Calculated properties

gas-phase reaction Ga(CH₃)(NH₂)₂ + NH₃ → Ga(NH₂)₃ + CH₄ by CCSD(T)//ωB97X-D3(BJ) (remark: the same calculation in ωB97M-V missed its lab check on activation energies; its basis overbinds saddles with such heavy atoms, so the barrier is probably too low) -> activation enthalpy at 298 K relative to the separated reactants on the singlet surface 109.8 kJ mol⁻¹